Simulation summary

Sr₆Y₂Ga₄O₁₅ (C2, no. 5), Si_Ga, 4c site (0.01, 0.51, 0.23), most favorable growth conditions for this defect; r2SCAN with HSE06 band edges (remark: further charges may be stable); energy of formation for net charge +1 with the electron chemical potential at the VBM -3.17 eV
wurtzite BeTe, Ga_Be, defect formation energy minimized over growth conditions; r2SCAN with HSE06 band edges; energy of formation for net charge +1 with the electron chemical potential at the VBM -0.31 eV; energy of formation for net charge 0 with the electron chemical potential at the VBM 1.63 eV; energy of formation for net charge -1 with the electron chemical potential at the VBM 3.56 eV
skutterudite CoAs₃, O_As, defect formation energy minimized over growth conditions; r2SCAN with HSE06 band edges (remark: further charges may be stable); energy of formation for net charge +1 with the electron chemical potential at the VBM 2.33 eV; energy of formation for net charge 0 with the electron chemical potential at the VBM 2.02 eV; energy of formation for net charge -1 with the electron chemical potential at the VBM 2.48 eV
B1 RbH, Ba_Rb, equilibrated with the crystal's decomposition phases; r2SCAN+rVV10 with HSE06 band edges (remark: further charges may be stable); energy of formation for net charge +1 with the electron chemical potential at the VBM -2.15 eV